DFT results

With r²SCAN with spin–orbit coupling, we obtain for CrFe2Pt [I4/mmm, no. 139] an orbital moment per Fe atom (M ∥ c) of 0.060 μ_B, a Cr orbital moment for magnetization along the a axis of -0.001 μ_B and a Fe orbital moment for magnetization along the a axis of 0.063 μ_B.

Calculations on substitutional chlorine on the oxygen site (Cl_O) in BaBi2O4 [C2/m, no. 12] (site 4i at 0.34 0 0.58) with r²SCAN+rVV10 with HSE06 band edges (remark: further charges may be stable) yield a (+1/0) donor level above the valence band of 3.69 eV.

Calculations on SrTiIr [P4/nmm] with r2SCAN meta-GGA (remark: elastically unstable) yield a second-order elastic constant C11 of 60.5 GPa, a second-order elastic constant C12 of 79.0 GPa, a second-order elastic constant C13 of 24.4 GPa, a second-order elastic constant C33 of 16.7 GPa, a second-order elastic constant C44 of 18.2 GPa and a second-order elastic constant C66 of 30.9 GPa.

With r²SCAN+U, we obtain for Ba2CoO6Sb [C2/m, no. 12] an effective mass of electrons along the crystallographic b axis of 11 mₑ.